DFT results

Task: estimate the transition-state theory on optB88-vdW//r2SCAN+rVV10 result for the reaction benzotriazole → C6H4N3* + H* (by N-H scission) on amorphous Al2O3 with 7.2 OH per nm² (1.11 nm² cell, gas at 10 Pa) (remark: r2SCAN+rVV10 missed its lab check on sticking probabilities; a higher saddle may lie on the way; includes a surface proton's move; one patch of a glass that a learned potential made; other bonds change too; the product can fall back, so it assumes a further step that takes 1 s; the slab has a lower form; with estimated vibrations).
Answer: log10 of the site-normalised net rate (s⁻¹) at 150 °C, parallel reactions not considered -6.9, log10 of the site-normalised net rate (s⁻¹) at 250 °C, parallel reactions not considered -6.2, log10 of the site-normalised net rate (s⁻¹) at 350 °C, parallel reactions not considered -7.5 and log10 of the site-normalised net rate (s⁻¹) at 450 °C, parallel reactions not considered -8.5

Q: What does transition-state theory on rev-vdW-DF2//r2SCAN+rVV10 give for the reaction O-H* + SiH2(NEt2)2 → O-SiH(NEt2)2* + H2 (SiH2(NEt2)2 = bis(diethylamino)silane) on methylated a-SiO2 representing SiOCH, with surface densities of 2.8 nm⁻² for Si-CH3 and 1.4 nm⁻² for OH (at a gas pressure of 10 Pa, in a 1.45 nm² simulation cell) (remark: this method missed its lab check on sticking probabilities; one patch of a glass that a learned potential made; the slab may have a lower form; with estimated vibrations)?
A: The log10 of the site-normalised net rate (s⁻¹) at 150 °C, parallel reactions not considered is -10.9, the log10 of the site-normalised net rate (s⁻¹) at 250 °C, parallel reactions not considered is -9.5, the log10 of the site-normalised net rate (s⁻¹) at 350 °C, parallel reactions not considered is -8.5 and the log10 of the site-normalised net rate (s⁻¹) at 450 °C, parallel reactions not considered is -7.8.